First-principles data

PET-OMAD-S (machine-learned potential) predicts that Ba4CuAu2Zn (Cm) has a formation energy of -0.34 eV/atom.
r2SCAN meta-GGA gives Sc5Pd4Zn (P4/mmm) a formation energy of -0.83 eV/atom.
HSE06 hybrid DFT predicts that Ti2WSi2 (P4/mbm) has a formation energy of -0.74 eV/atom.
r2SCAN meta-GGA gives Y3AuZn2 (P4/mmm) a formation energy of -0.59 eV/atom.
HSE06 hybrid DFT gives β-In2S3 a formation energy of -0.68 eV/atom. As measured, it has a formation enthalpy of -356 kJ/mol.
PET-MAD-S 1.6 (machine-learned potential) gives La3IrPt2 (C2/m) a formation energy of -1.11 eV/atom.
r2SCAN meta-GGA gives Hf5RuRh4 (P4/mmm) a formation energy of -0.87 eV/atom.
SG4 gives Cd2Pb4Sn6Te10SeS (P1) (remark: doubtful: it includes the strain energy of another functional's geometry) a formation energy of -0.32 eV/atom.
optB88-vdW gives Sc5Al3N8 (P4mm) a formation energy of -1.82 eV/atom.
TPSS predicts that Hg2OS (I-42d) (remark: doubtful: it includes the strain energy of another functional's geometry) has a formation energy of -0.11 eV/atom.
optB86b-vdW gives Y6NiSi2 (P-62m) a formation energy of -0.48 eV/atom.
MACE-MPA-0 (machine-learned potential) gives Sr5CaAs4P2 (Amm2) a formation energy of -1.08 eV/atom.